Simulation summary

When monoclinic Cu1 F7 Tc1 in C2/c is calculated with r2SCAN, the effective hole mass m_h along the reciprocal axis a* is 4.3 m₀, the m*_h,b is 8.7 m₀ and the m_h* (∥ c) is 8.7 m₀.

We ran r2SCAN+rVV10 on CsB5O6(OH)4·2H2O in C2/c and found that its hole eff. mass (2° from c) is 12 m₀, its m*_h,b is 17 m₀ and its hole effective mass at 2° from the a* axis is 21 m₀.

When Rb3HI2 in P-3m1 is calculated with r2SCAN+rVV10, the m_h* (ab plane) is 7.5 m₀.

When monoclinic Ag1 Be1 F3 in C2/c is calculated with r2SCAN, the m*_h,b is 9.5 m₀ and the hole effective mass at 3° from the a* axis is 11 m₀.